First-principles data

r2SCAN+rVV10 run on bilayer of H-MoSTe (S-Mo-Te from the bottom) on H-MoSTe (Te-Mo-S from the bottom) with its upper layer shifted 5/12 of the cell's long diagonal from AbA AcA stacking, sites lettered from the bottom, anions in capitals, AbA BaB is at 1/3 (remark: not checked against measurements) finished: stacking energy relative to AbA BaB = 7.49 meV per unit cell, interlayer distance between facing atomic planes = 3.111 angstrom